PBEsol+DMFT predicts that Co4Cr [I4/m, No. 87] has a maximum PM-phase persistent d-shell moment of 0.736 μ_B, a max. instantaneous d moment of 2.295 μ_B and a quasiparticle mass enhancement factor m*/mb of 1.951.

PBEsol+DMFT gives NbHf2Se2Te4 [P3m1, No. 156] a maximum PM-phase persistent d-shell moment of 0.298 μ_B, a max. instantaneous d moment of 1.787 μ_B and a quasiparticle mass enhancement factor m*/mb of 1.134.

PBEsol+DMFT predicts that VSi2 [Fddd, No. 70] has a maximum PM-phase persistent d-shell moment of 0.186 μ_B, a max. instantaneous d moment of 1.830 μ_B and a quasiparticle mass enhancement factor m*/mb of 1.196.

PBEsol+DMFT predicts that L12 MnPt3 [Pm-3m] (-1.6% biaxial strain in the (110) plane) has a maximum PM-phase persistent d-shell moment of 3.917 μ_B and a max. instantaneous d moment of 4.029 μ_B.